Computed values

formula, space group, theory, formation energy from the elements [eV/atom]
orthorhombic Cu2AgRh, "Pmm2, #25", PET-OMat-S (machine-learned potential), 0.17